Simulation summary

transition-state theory on rev-vdW-DF2//r²SCAN+rVV10 (no better than guessing on published processes) predicts that the initial uptake of MoO2Br2 after the inhibitor (dimethylamino)trimethylsilane (100 Pa; a full layer wherever it stays) on bare (100) face of TiN vs. amorphous SiO2 with 4.1 OH per nm² (p_precursor = 10 Pa) (remark: this method missed its lab check on sticking probabilities; first steps on ideal surfaces, not a film's selectivity; one patch of a glass that a learned potential made; the slab has a lower form; this approach missed its lab check on selectivity) has a decades of uptake selectivity, TiN(100) over SiO2, at 250 °C of 16.0.